DFT results

Ba2Pt3PdZn4 (space group P-4m2, #115), neutral vacancy on the Zn sublattice (site 3 of 3), 30 atoms per supercell
functional: OFR2
density of states within about 0.4 eV of the Fermi energy: 0.304 states/eV per atom